| crystal | space group | system | expt. | theory | remark | result |
|---|---|---|---|---|---|---|
| HfSn3S8 | #164 | sheet, 3-layer slab | - | rVV10 | - | cleaving energy 0.38 J/m2 |
| SiSSe | - | sheet | - | DFT-LDA | doubtful | E_vac − E_CBM 5.52 eV |
| B3N2P | #156 | V_B^0 (next to 4 N), 24-atom supercell, referenced to the pure elements | - | r²SCAN | - | defect formation energy 3.11 eV |
| ordered BiBr0.5I2.5 | #8 | - | - | PET-OMAD-S+D3(BJ) (machine-learned potential) | - | bulk modulus 16 GPa |
| ordered Ta0.5Nb0.5P(010) surface | #44 | t_film = 5.0 Å | - | GGA-PBE | - | mean NN distance 2.461 Å; slab thickness d between the centres of the outermost atoms 3.432 Å; minimum atomic pair distance r_min 2.385 Å |
| InGa5Al2Se8 | P3m1 | Cl substituting for Se (site 2 of 8), 4.17% Cl | - | PBE+D3 | - | calculated maximum gap around the Fermi energy 0.780 eV; calculated energy gap between occupied and unoccupied states 0.000 eV |
| beta-Sn3N4(0001) surface | - | t_film = 8.7 Å | - | GGA-PBE | - | surface energy γ 1.52 J/m2 |
| VSiC2 | #156 | Ga_Si (site 2 of 2), 1/8 substitution | - | DFT-LDA | doubtful: the average over energy may be far from the value at the Fermi level itself, and can even change the other way | average DOS within approximately ±0.4 eV of the Fermi level 0.446 states/eV per atom |
| Mn2SiGe | P21 | - | - | PET-OMat-S (machine-learned potential) | - | frequency of the lowest Γ-point optical mode (negative values denote imaginary frequencies) 137.4 cm-1 |
| W2MoS3Se3 | #8 | sheet, layer number N = 1 | - | vdW-DF2 | - | cleaving energy 0.31 J/m2 |
| InAlO3(10-10) surface | #194 | t_film = 8.5 Å | - | HSE06@PBE | - | E_vac − E_VBM 6.99 eV |
| InGaZnO4(11-20) surface | #160 | t_film = 6.6 Å | bulk InGaZnO4 (R-3m): band gap 3.5 eV (single crystal) | vdW-DF | - | calculated Eg^dir 1.834 eV |